Simulation summary

| crystal | symmetry | case | theory | result |
|---|---|---|---|---|
| orthorhombic Co7Ni5 | Pmm2 | +3% strain applied along the [001] axis | HISS | D(E) averaged from about 0.4 eV below to about 0.4 eV above E_F 0.288 states/eV per atom; DOS spin polarization near E_F -26.83 %; largest local spin magnetic moment μ_spin 2.306 μB |
| AgBGeSe4 | I-4 | - | r²SCAN | directional harmonic mean hole mass ⟨1/m_h*⟩⁻¹ 1.168 m₀; median optical transition energy 4.660 eV |
| triclinic O8P2Zn3 | P-1 | -0.75% strain applied along the [010] axis | GW (G0W0@r2SCAN) | computed minimum vertical band gap 6.357 eV |
| tetragonal Al3In2N7Sc2 | I4/mmm | - | r²SCAN | electron effective mass 0.35 m₀ |